Simulation summary

compound	symmetry	system	theory	result
Ru2B3	P6_3/mmc	In on the Ru site, substitution level 1/16	DFT-r2SCAN	cell length a 2.926 Å; unit-cell edge length c 12.88 Å; ⟨d_NN⟩ (dopant site, 7-fold coordination) 2.369 Å; ΔV_atom/V_atom 2.092 %
Au3Ag7In2	P2/m	-	DFT-r2SCAN	cell length a 3.873 Å; cell parameter along the b axis 4.178 Å; unit-cell edge length c 14.72 Å